Computed values

Formula, Case, Functional, Remark, Result
"indium gallium oxide (amorphous, 1 In per 2 Ga)", "O atom (bonded to 1 In and 3 Ga; to 1 In and 2 Ga without the defect; 3.09 Å from the defect) at an O vacancy (charge 0; the missing O was bonded to 2 In and 2 Ga; nearest metals Ga at 1.8 Å, In at 1.8 Å, Ga at 2.2 Å, In at 2.8 Å and Ga at 3.5 Å)", HSE06 on r2SCAN geometries, "such values missed their lab check; a learned potential made the glass; includes a lasting rearrangement of the glass; the sign means little, as η is near 1", C_Q(¹⁷O) 2.81 MHz
amorphous In-Ga-Zn oxide (In:Ga:Zn = 10:1:1), "O atom (bonded to 3 In at 2.06 to 2.09 Å), defect-free, quenched sample 3", r2SCAN with semicore states, such values missed their lab check; a learned potential made the glass, C_Q(¹⁷O) 4.73 MHz
amorphous indium gallium zinc oxide with an atomic ratio of In:Ga:Zn = 1:3:6, "O atom (of a hydroxyl; neighbours Zn at 2.00 Å (which has 4 O), Zn at 2.12 Å (5 O), Zn at 2.19 Å (5 O); H at 0.990 Å; 0.99 Å from the defect) at interstitial H (charge +1; as a hydroxyl; nearest metals Zn at 2.4 Å, Zn at 2.5 Å, Zn at 2.6 Å, Zn at 2.8 Å and Zn at 2.9 Å)", LAK on r2SCAN geometries, such values missed their lab check; a learned potential made the glass; includes a lasting rearrangement of the glass, C_Q(¹⁷O) -4.71 MHz; EFG tensor asymmetry 0.04
"a-InGaZnO4 (low density, 5.53 g/cc)", "O atom (bonded to 1 In, 1 Ga and 1 Zn; 2.62 Å from the defect) at an O vacancy holding two H (charge 0; as two H on metals; the missing O was bonded to 2 In and 1 Zn; nearest metals In at 2.0 Å, Zn at 2.1 Å, In at 2.1 Å, Zn at 3.6 Å and Zn at 3.6 Å)", HSE06 on r2SCAN geometries, such values missed their lab check; a learned potential made the glass, C_Q(¹⁷O) 4.19 MHz
amorphous indium gallium zinc oxide with an atomic ratio of In:Ga:Zn = 3:1:2, "O atom (bonded to 1 Ga and 2 Zn; to 1 In, 1 Ga and 2 Zn without the defect; 1.51 Å from the defect) at interstitial H (charge -1; as a hydroxyl; nearest metals Zn at 2.5 Å, Ga at 2.6 Å, Zn at 2.6 Å, Zn at 2.6 Å and In at 2.7 Å)", LAK on r2SCAN geometries, "such values missed their lab check; a learned potential made the glass; it may ionize in a larger cell; metals trap two of the electrons, and in HSE06 such forms are almost never as stable as charge +1; includes a lasting rearrangement of the glass; the sign means little, as η is near 1", C_Q(¹⁷O) -2.93 MHz
amorphous indium gallium zinc oxide with an atomic ratio of In:Ga:Zn = 1:1:4, "O atom (bonded to 1 In, 1 Ga and 1 Zn; 2.60 Å from the defect) at an O vacancy (charge 0; the missing O was bonded to 1 In, 1 Ga and 1 Zn; nearest metals Ga at 1.4 Å, In at 1.8 Å, Zn at 2.5 Å, In at 3.5 Å and In at 3.5 Å)", LAK on r2SCAN geometries, such values missed their lab check; a learned potential made the glass, C_Q(¹⁷O) 3.82 MHz
"indium gallium oxide (amorphous, 2 In per 1 Ga)", "O atom (bonded to 3 In; 3.97 Å from the defect) at interstitial H (charge +1; as a hydroxyl; nearest metals Ga at 2.4 Å, In at 2.4 Å, Ga at 2.6 Å, Ga at 2.6 Å and In at 2.8 Å)", HSE06 on r2SCAN geometries, such values missed their lab check; a learned potential made the glass; includes a lasting rearrangement of the glass, C_Q(¹⁷O) -3.83 MHz
amorphous indium gallium zinc oxide with an atomic ratio of In:Ga:Zn = 2:2:1, "O atom (of a hydroxyl; neighbours Ga at 1.86 Å (which has 4 O), In at 2.31 Å (6 O), Zn at 2.39 Å (5 O); H at 0.973 Å; 0.97 Å from the defect) at interstitial H (charge +1; as a hydroxyl; nearest metals Ga at 2.4 Å, In at 2.5 Å, Zn at 2.8 Å, Ga at 2.9 Å and In at 3.4 Å)", HSE06 on r2SCAN geometries, such values missed their lab check; a learned potential made the glass, C_Q(¹⁷O) -6.05 MHz; EFG tensor asymmetry 0.85
amorphous indium gallium zinc oxide with an atomic ratio of In:Ga:Zn = 4:1:1, "O atom (bonded to 1 In and 2 Ga; 3.12 Å from the defect) at interstitial H (charge +1; as a hydroxyl; nearest metals Ga at 2.5 Å, In at 2.5 Å, In at 2.5 Å, Zn at 2.7 Å and In at 3.3 Å)", HSE06 on r2SCAN geometries, "such values missed their lab check; a learned potential made the glass; the sign means little, as η is near 1", C_Q(¹⁷O) 4.59 MHz
am-In2O3, "O atom (bonded to 3 In; 2.75 Å from the defect) at an O vacancy holding two H (charge 0; as two H on metals; the missing O was bonded to 4 In; nearest metals In at 1.8 Å, In at 2.4 Å, In at 2.5 Å, In at 3.1 Å and In at 3.7 Å)", HSE06 on r2SCAN geometries, such values missed their lab check; a learned potential made the glass, C_Q(¹⁷O) 4.98 MHz
amorphous In-Ga-Zn oxide (In:Ga:Zn = 1:2:1), "O atom (bonded to 2 Ga and 1 Zn; 2.82 Å from the defect) at interstitial H (charge -1; as H on metal; nearest metals Ga at 1.6 Å, Zn at 2.1 Å, Ga at 2.7 Å, Ga at 3.1 Å and Ga at 3.2 Å)", HSE06 on r2SCAN geometries, such values missed their lab check; a learned potential made the glass; usually not the lowest form at this charge; includes a lasting rearrangement of the glass, C_Q(¹⁷O) 4.73 MHz
amorphous In-Ga-Zn oxide (In:Ga:Zn = 1:1:2), "O atom (bonded to 1 Ga and 2 Zn; 3.65 Å from the defect) at interstitial H (charge -1; as a hydroxyl; nearest metals Ga at 2.4 Å, In at 2.7 Å, In at 2.8 Å, Zn at 3.0 Å and In at 3.0 Å)", LAK on r2SCAN geometries, "such values missed their lab check; a learned potential made the glass; it may ionize in a larger cell; metals trap two of the electrons, and in HSE06 such forms are almost never as stable as charge +1; includes a lasting rearrangement of the glass", C_Q(¹⁷O) 3.29 MHz